Computed values

HSE06 (partly with r²SCAN force constants) + T-matrix and Boltzmann transport predicts that Mn replacing C in 4H-carborundum (4H phase, quasicubic C site, +2 charge state, spin moment 3 μ<sub>B</sub>, Mn displaced into an interstitial–vacancy-like configuration, without scattering by free carriers, direction-averaged) (remark: the same calculation in r2SCAN missed its lab check on dopants that give free carriers; the defect's scattering is probably a little low; leaves out scattering by the defect's spin or reorientation; from a small supercell, whose images affect the defect strongly) has a critical defect density n$_c$ for a 10% loss of lattice thermal conductivity (LTC) at room temperature of 1.5e+18 cm^-3 and a critical defect density n$_c$ for a 50% loss of lattice thermal conductivity (LTC) at room temperature of 2.8e+19 cm^-3. HSE06 (partly with r²SCAN force constants) + T-matrix and Boltzmann transport gives Mo on C's site in C in Fd-3m (charge -1, 1 unpaired electron, no free-carrier scattering) (remark: the same calculation in r2SCAN missed its lab check on dopants that give free carriers; leaves out scattering by the defect's spin or reorientation; rough, as its electronic state depends on the k-points; the force constants are rough) a critical defect density n$_c$ for a 10% loss of lattice thermal conductivity (LTC) at room temperature of 1.1e+18 cm^-3 and a critical defect density n$_c$ for a 50% loss of lattice thermal conductivity (LTC) at room temperature of 1.6e+19 cm^-3. HSE06 (partly with r²SCAN force constants) + T-matrix and Boltzmann transport predicts that a substitutional Au impurity at the In site (AuIn) in rhombohedral indium gallium zinc oxide (ZnInGaO$_4$) in R3m (ordered structure, charge state +2, phonon-carrier scattering neglected, directionally averaged) (remark: the same calculation in r2SCAN missed its lab check on dopants that give free carriers; the defect's scattering is probably a little low; the change in the bonds probably reaches beyond the atoms calculated; the real, disordered material conducts heat much less well) has a critical defect density n$_c$ for a 10% loss of lattice thermal conductivity (LTC) at room temperature of 5e+19 cm^-3 and a critical defect density n$_c$ for a 50% loss of lattice thermal conductivity (LTC) at room temperature of 9.4e+20 cm^-3. r²SCAN + T-matrix and Boltzmann transport gives a substitutional Bi impurity at the Ga site (BiGa) in cubic gallium arsenide (electrically neutral) (remark: this method missed its lab check) a critical defect density n$_c$ for a 10% loss of lattice thermal conductivity (LTC) at room temperature of 2.5e+18 cm^-3 and a critical defect density n$_c$ for a 50% loss of lattice thermal conductivity (LTC) at room temperature of 6.7e+19 cm^-3. r²SCAN + T-matrix and Boltzmann transport gives Li in an interstitial position (Li$_\text{i}$) in diamond cubic silicon in Fd$\bar{3}$m (charge state +1, free-carrier scattering neglected) (remark: this method missed its lab check on dopants that give free carriers) a critical defect density n$_c$ for a 10% loss of lattice thermal conductivity (LTC) at room temperature of 4.9e+19 cm^-3. r²SCAN + T-matrix and Boltzmann transport gives a substitutional Mn impurity at the Al site (MnAl) in corundum (alumina) (isotropic average, -1 charge state, 5 unpaired spins, electron-phonon scattering not included) (remark: this method missed its lab check on dopants that give free carriers; the defect's scattering is probably a little low; leaves out scattering by the defect's spin or reorientation) a critical defect density n$_c$ for a 10% loss of lattice thermal conductivity (LTC) at room temperature of 4.2e+19 cm^-3 and a critical defect density n$_c$ for a 50% loss of lattice thermal conductivity (LTC) at room temperature of 8.9e+20 cm^-3. HSE06 (partly with r²SCAN force constants) + T-matrix and Boltzmann transport gives Mo on Sn's site in rutile SnO2 in P42/mnm (charge +2, no free-carrier scattering, averaged over directions) (remark: the same calculation in r2SCAN missed its lab check on dopants that give free carriers; the defect's scattering is probably a little low; the change in the bonds probably reaches beyond the atoms calculated) a critical defect density n$_c$ for a 10% loss of lattice thermal conductivity (LTC) at room temperature of 2e+19 cm^-3 and a critical defect density n$_c$ for a 50% loss of lattice thermal conductivity (LTC) at room temperature of 2.9e+20 cm^-3. r²SCAN + T-matrix and Boltzmann transport gives Au on Ga's site in wurtzite GaN in P63mc (charge +1, 3 unpaired electrons, no free-carrier scattering, averaged over directions) (remark: this method missed its lab check on dopants that give free carriers; the defect's scattering is probably a little low; leaves out scattering by the defect's spin or reorientation) a critical defect density n$_c$ for a 10% loss of lattice thermal conductivity (LTC) at room temperature of 2e+18 cm^-3 and a critical defect density n$_c$ for a 50% loss of lattice thermal conductivity (LTC) at room temperature of 4.6e+19 cm^-3.